compound  symmetry  system  functional  remark  result  measured
hexagonal NbPd<sub>3</sub>Ge<sub>2</sub>  P6<sub>3</sub>/mmc, no. 194  -  AM05  -  average volume per atom 15.1 Å³/atom  -
monoclinic Ag<sub>2</sub>CO<sub>3</sub> (silver carbonate)  P2<sub>1</sub>/m, no. 11  -  DD-r2SCANH  -  calculated band gap 2.54 eV  band gap 2.5 eV (monoclinic)
tetragonal Mn<sub>4</sub>HgO<sub>5</sub>  I4/m, no. 87  -  PBEsol  -  magnetic moment per atom 1.91 μ_B/atom  -
tetragonal Pb<sub>2</sub>CdSnS<sub>4</sub>  P4mm, no. 99  +1% biaxial strain in the (001) plane  BEEF-vdW  -  strain energy 1.665 meV/atom; mean in-plane stress σ<sub>∥</sub> (positive = tensile) 1.105 GPa  -
Nb2S5  Pmma  -  PBEsol  -  average DOS within approximately ±0.4 eV of the Fermi level 0.558 states/eV per atom  -
CaMg3Ge8O20  Pm  -  LDA  doubtful: it includes the strain energy of another functional's geometry  ΔH<sub>f</sub> -2.30 eV/atom  -
cubic ZrAgZn<sub>2</sub>  Fm-3m, no. 225  -  N12-SX  -  average DOS within approximately ±0.2 eV of the Fermi level 0.338 states/eV per atom; mean Fermi velocity ⟨v<sub>F</sub>⟩ 7.026 10⁵ m/s  -
trigonal Mg<sub>2</sub>Zr<sub>4</sub>CN  P-3m1, no. 164  -  r2SCAN  -  unit cell dimension a 3.319 Å; length of lattice vector c 15.63 Å; crystallographic density D<sub>x</sub> 4.897 g/cc; mean NN distance 2.524 Å  -
rhombohedral CsInTlBi  R3m, no. 160  -  HSE06  -  calculated band gap 0.00 eV  -
cubic Ag<sub>3</sub>SO<sub>4</sub>F  P-43m, no. 215  -  r2SCAN  -  hole effective mass m<sub>h</sub>* harmonically averaged over directions 1.360 m_e  -
orthorhombic Pt<sub>2</sub>Al  Pmma, no. 51  -1% biaxial strain in the (100) plane  r2SCAN  -  average volume per atom 14.5 Å³/atom  -
orthorhombic LaIrSn<sub>2</sub>  Cmcm, no. 63  -  r2SCAN  -  average DOS within approximately ±0.2 eV of the Fermi level 0.437 states/eV per atom  -